Simulation summary

- tetragonal In2 S4 Te1 (I4/m), (100) face, 14.5 Å slab: WC E<sub>vac</sub> − E<sub>VBM</sub> 5.87 eV